Simulation summary

[r2SCAN+rVV10] HfSnS3 [Pnma], (102) surface: E_surf = 0.3 J/m2
[r2SCAN meta-GGA] CoNb2(211) surface [#140], spin-restricted: E_surf = 2.6 J/m2
[r2SCAN meta-GGA] Hf4AlP [P4/mcc], (332) surface: E_surf = 2.1 J/m2
[r2SCAN meta-GGA] BeCdGe2N4(101) surface [#82] (remark: may be polar): E_surf = 1.8 J/m2
[r2SCAN meta-GGA] AcRh6Sn4 [P-6m2], (20-21) surface: E_surf = 1.4 J/m2
[r2SCAN meta-GGA] CrMg2Lu3S8(11-23) surface [#166] (remark: may be polar): E_surf = 0.8 J/m2
[r2SCAN meta-GGA] Be2GeSiP4(102) surface [#82]: E_surf = 1.2 J/m2
[r2SCAN meta-GGA] HgGeP2O8(010) surface [#12]: E_surf = 0.6 J/m2
[r2SCAN meta-GGA] W5Si3 [I4/mcm], (110) surface: E_surf = 2.4 J/m2
[r2SCAN meta-GGA] Ga4Ba3O9(101) surface [#2]: E_surf = 0.8 J/m2
[r2SCAN+rVV10] Mg4RbP3(10-14) surface [#166]: E_surf = 0.6 J/m2
[r2SCAN meta-GGA] SnScCuS3(001) surface [#36]: E_surf = 0.4 J/m2
[r2SCAN+rVV10] Al3FeHo2(02-21) surface [#166]: E_surf = 1.6 J/m2
[r2SCAN meta-GGA] Nb4Ru [C2/m], (110) surface: E_surf = 2.7 J/m2
[r2SCAN meta-GGA] V5C2 [C2/m], (111) surface: E_surf = 3.0 J/m2
[DFT (PBEsol)] YMoC2 [Pnma], (100) surface: E_surf = 2.2 J/m2